{"formula": "bare NiAl(110) following iodine adsorption, 1.1 × 10¹⁴ cm⁻² I added", "case": "removal of one surface atom as Ni(g), 0.92 nm² slab cell", "xc": "RPBE//r²SCAN+rVV10", "remark": "not checked against measurements; an upper bound", "removal energy at the easiest site found, with any ligands taken from the surface [eV]": 4.93}
{"formula": "amorphous TiO2 with 4.1 OH/nm²", "case": "reaction O-H* + Mo(NMe2)4 → O-Mo(NMe2)3* + HNMe2 (Mo(NMe2)4 = tetrakis(dimethylamido)molybdenum), in-plane cell area 1.46 nm²", "xc": "r²SCAN+rVV10", "remark": "this method missed its lab check on barriers; a lower path may exist; an electron probably moves on adsorption; one patch of a glass that a learned potential made", "E_TS − E_IS, with the adsorbed state as initial state (IS) [eV]": 0.72}
{"formula": "one Al atom on free-standing pristine monolayer h-BN, at 4% biaxial tension", "case": "where it lands, in a periodic sheet of 72 atoms", "xc": "r²SCAN+rVV10", "HOMO energy relative to the vacuum level on the atom's side [eV]": -3.42, "absolute LUMO level on the vacuum scale, atom side [eV]": -2.50}
{"formula": "slab model of the monoclinic HfO2 (010) surface (P21/c, free-standing, 3 cation layers)", "case": "clean slab", "xc": "HSE06 on r²SCAN+rVV10 geometries", "remark": "not checked against measurements; it may have no barrier to the lower form; only metastable; the k-mesh can miss a band edge", "bulk-referenced electron affinity (average of the two surfaces) [eV]": 3.25}
{"formula": "B–F bond scission in adsorbed BF on Mo(110) with a B precoverage of 23.2 × 10^14 cm⁻²", "case": "slab cell with a surface area of 1.12 nm²", "xc": "r²SCAN+rVV10//rev-vdW-DF2", "remark": "not checked against measurements", "surface reaction energy ΔE, each adsorbate in its own cell [eV]": -0.16}
{"formula": "monoclinic P21/c phase of Hf0.5Zr0.5O2 with 6.25 cat.% Al, a compensating O-vacancy site fraction of 1.56% and an uncompensated one of 3.12%", "case": "no applied stress, one SQS realization with cell contents Hf15Zr15Al2O61", "xc": "LDA", "remark": "not checked against measurements", "min(a_pc, b_pc, c_pc) [Å]": 5.045, "pseudocubic lattice parameter b_pc, with a_pc ≤ b_pc ≤ c_pc [Å]": 5.122, "largest pseudocubic lattice parameter [Å]": 5.196}
{"formula": "ferroelectric o-phase (Pca21) Hf0.5Zr0.5O2 (001) layer between two grounded Mo (110) contacts", "case": "8 cation planes thick, ordered alloy, bcc Mo strained to fit the film, abrupt single-domain model, polarization counted from cubic fluorite, with 1/2 O removed and 1/2 F added for each outermost cation at its top interface, polarized toward the top interface, planes counted from the interface that the polarization points away from", "xc": "r²SCAN+rVV10", "remark": "not checked against measurements", "out-of-plane polar cation–anion displacement δ_z in cation plane 2 [Å]": 0.28, "out-of-plane polar cation–anion displacement δ_z in cation plane 3 [Å]": 0.29, "out-of-plane polar cation–anion displacement δ_z in cation plane 4 [Å]": 0.29, "out-of-plane polar cation–anion displacement δ_z in cation plane 5 [Å]": 0.29, "out-of-plane polar cation–anion displacement δ_z in cation plane 6 [Å]": 0.30, "out-of-plane polar cation–anion displacement δ_z in cation plane 7 [Å]": 0.29}
{"formula": "NiSi(010) (clean surface, Pnma indexing, b = shortest axis)", "case": "Br atom (bonded to Si; one of 3 alike) of intact adsorbed SiBr4, areal coverage of 0.89 per square nanometer", "xc": "PBEsol ΔSCF on r²SCAN+rVV10 geometries", "remark": "its lab check passed, but had no case like this; the thin slab distorts; the surface is metastable, as it has a lower form; at best metastable, as a reacted form is lower; a charge-transfer final state, so the main line may lie higher", "Br 3d5/2 core-level binding energy (CLBE, Fermi-level reference, aligned to one measured peak) [eV]": 70.46}
{"formula": "α-N4Si3", "case": "gadolinium-on-silicon substitution (GdSi), Wyckoff position 6c, coordinated by 4 N at an average distance of 1.74 Å", "xc": "DD-RSH-CAM", "remark": "a charge may not be stable; this method missed its lab check; 4f levels left out", "(-/+) level relative to the valence band maximum [eV]": 2.49, "(-/+) level's depth below the conduction band minimum [eV]": 4.76}
{"formula": "Pt5 cluster adsorbed on graphene", "case": "lowest-energy structure found, unreacted with the surface", "xc": "PBEsol", "remark": "the same calculation in r2SCAN+rVV10 missed its lab check; the program warned about an electronic state", "E_bind per atom, free-atom reference (positive = stable) [eV]": 3.86}
{"formula": "In-doped wurtzite AlN with In on 8.33% of cation sites", "case": "Al44In4N48 SQS (one configuration), (0001) film strained biaxially by +2%, homogeneous +P to -P or reverse switching through the layered hexagonal structure", "xc": "LDA", "remark": "the same calculation in r2SCAN+rVV10 missed its lab check; real films switch at far lower fields", "ideal coercive field from the steepest point of the switching energy profile, forward [MV/cm]": 29.5, "intrinsic coercive field from the maximum slope of the switching path, backward [MV/cm]": 29.4}
{"formula": "quartz (O2Si)", "sg": "P3221, #154", "case": "nitrogen-on-oxygen substitution (NO), total spin moment of 1 μB in the 0 charge state and 0 μB in the -1 charge state", "xc": "HSE06 + one-dimensional multiphonon theory", "remark": "from an extrapolated curve; other routes probably dominate; such values missed their lab check badly, and real capture can be far faster", "hole capture cross section by direct multiphonon emission at 300 K for the defect in charge state -1 [cm²]": 3.9e-22, "hole capture cross section by direct multiphonon emission at 150 K for the defect in charge state -1 [cm²]": 2.7e-22, "hole capture cross section by direct multiphonon emission at 450 K for the defect in charge state -1 [cm²]": 1.3e-21, "C_p (300 K, direct multiphonon capture, defect charge q = -1 before capture) [cm³/s]": 2.2e-15, "activation energy of the hole capture cross section near 300 K for charge state -1 [eV]": 0.05}
{"formula": "pair of neutral N and I atoms in vacuum", "case": "lowest electronic state found, head-on collision, vs. center-of-mass energy", "xc": "scalar-relativistic CCSD(T)", "remark": "not checked against measurements", "r_min at 1000 eV [Å]": 0.4587, "r_min at 3000 eV [Å]": 0.2924}
{"formula": "gas-phase reaction ZnClI → ZnCl + I", "xc": "a collision-limit estimate on ωB97M-V//PBE0-D3(BJ)", "remark": "not checked against measurements", "upper limit of log10 k∞ (k∞ in s⁻¹) at 200 °C": -17.3, "upper limit of log10 k∞ (k∞ in s⁻¹) at 300 °C": -11.4, "upper limit of log10 k∞ (k∞ in s⁻¹) at 400 °C": -7.3}
{"formula": "amorphous InGaZnO_x (In/Ga/Zn molar ratio 10/1/1)", "case": "In atom (neighbours O at 2.04, 2.13, 2.19 and 2.38 Å; H at 1.73 Å; nearest metal Zn at 3.15 Å; 1.73 Å from the defect) at interstitial H (charge -1; as H on metal; nearest metals In at 1.7 Å, In at 2.2 Å, Zn at 2.3 Å, Zn at 3.4 Å and In at 3.5 Å)", "xc": "r2SCAN", "remark": "not checked against measurements; a learned potential made the glass; usually not the lowest form at this charge; includes a lasting rearrangement of the glass; without the cell's charged background, about 0.2 eV higher per unit of positive charge; with the core hole its sign may differ", "In 1s BE shift (initial state only) vs. mean In BE of the defect-free film [eV]": 0.38, "initial-state contribution to the In 1s binding energy shift, referenced to the same atom with no defect present [eV]": 0.02}
{"formula": "tBuCOOH adsorbed on amorphous Si2N2O with 1.7 NH2, 3.4 OH and 3.4 NH per nm²", "case": "0.85 intact molecules per nm²", "xc": "r²SCAN+rVV10", "remark": "one small patch, and a learned potential made the glass; the surface is metastable, as it has a lower form", "closest H···N hydrogen-bonding contact, adsorbate O-H as donor [Å]": 1.65, "largest change in O-H bond length on adsorption [Å]": 0.060, "largest change in C-O bond length on adsorption [Å]": -0.035}
{"formula": "Ni adatom on free-standing monolayer 2H-MoTe2", "xc": "dielectric-dependent range-separated hybrid r²SCAN", "remark": "the same atoms are lower as another defect; such values missed their lab check", "(0/+) level relative to the valence band maximum [eV]": 0.21, "(0/+) level's depth below the conduction band minimum [eV]": 1.69, "(+1/0) charge transition level relative to the vacuum level [eV]": -5.18}
{"formula": "the gas-phase dissociative ionization e⁻ + MoHCl3 → MoCl3⁺ + H + 2 e⁻", "xc": "ωB97M-V//ωB97X-D3(BJ)", "remark": "not checked against measurements", "thermochemical threshold E_th(0 K) [eV]": 11.46}
{"formula": "(0001) face of 4H-SiC with every outermost silicon atom terminated by a single OH", "case": "etch step (*C)3Si(OH) + HF(g) + H2O(g) → (*C)3SiF + H2O(g) + H2O(g) (HF replacing OH, with H2O as the proton's relay), A_cell = 0.98 nm²", "xc": "r²SCAN+rVV10", "remark": "on the hexagonally stacked one of this polytype's two terraces", "ΔE_ZPE, adsorbed reactant to TS [eV]": 0.01, "vibrational zero-point correction to the saddle-point energy relative to the infinitely separated reactants [eV]": 0.18, "ΔE_ZPE (coadsorption of both molecules, before reaction) [eV]": 0.18, "zero-point energy correction to the reaction energy from separated reactants to separated products [eV]": 0.00}
{"formula": "amorphous InGaZnO_x (In/Ga/Zn molar ratio 1/2/1)", "case": "O vacancy (charge +1; the missing O was bonded to 3 Ga; nearest metals Ga at 1.7 Å, Ga at 2.7 Å, Ga at 3.2 Å, Zn at 3.3 Å and Zn at 3.4 Å)", "xc": "HSE06", "remark": "not checked against measurements; a learned potential made the glass", "E_q − ½(E_(q−1) + E_(q+1)) (> 0: charge state q never stable) [eV]": 0.85}
{"formula": "amorphous InGaZnO_x (In/Ga/Zn molar ratio 3/1/1)", "case": "O atom (bonded to 1 In, 1 Ga and 1 Zn; 3.30 Å from the defect) at an O vacancy holding one H (charge -1; as H on metal; the missing O was bonded to 2 In and 2 Zn; nearest metals Zn at 2.0 Å, In at 2.3 Å, In at 2.4 Å, Ga at 2.5 Å and Zn at 2.6 Å)", "xc": "LAK on r²SCAN geometries", "remark": "such values missed their lab check; a learned potential made the glass; it may ionize in a larger cell; metals trap two of the electrons, and in HSE06 such forms are almost never as stable as charge +1", "oxygen-17 quadrupolar coupling C_Q [MHz]": 3.98}
{"formula": "CF3COOH on amorphous Al2O3 with 7.2 OH/nm²", "case": "0.90 intact molecules per nm²", "xc": "r²SCAN+rVV10", "remark": "one small patch, and a learned potential made the glass; the surface is metastable, as it has a lower form; at best metastable, as a reacted form is lower in r2SCAN+rVV10", "sum of the net atomic Bader charges over the adsorbate [e]": -0.10, "change in vacuum level on adsorption [eV]": -0.10}
{"formula": "the aqueous cleavage of the Si-N bond of Si(NHSiH3)2F-NHSiH3 (a cluster model of silicon nitride) by NH2OH (by its O)", "case": "3 further explicit waters, etchant at 1 mol/L, associative path", "xc": "PBE0-D3(BJ)/SMD//B3LYP-D4", "remark": "this method missed its lab check; the change with temperature is unreliable; ωB97M-V's Si-N barriers are far below those from measured etch rates", "decadic logarithm of the Eyring–Polanyi rate per bond in s⁻¹ at 80 °C with etchant at 1 mol dm⁻³": 1.6}
{"formula": "the Ti adatom on Si/Ti-terminated Mn5Si3-type Ti5Si3(10-11)", "case": "ideal cut, lowest-energy termination", "xc": "PBEsol", "remark": "not checked against measurements; uses lower magnetic states in which it wasn't relaxed", "E_f,eff (300 °C, stoichiometric bulk reference) [eV]": 0.16}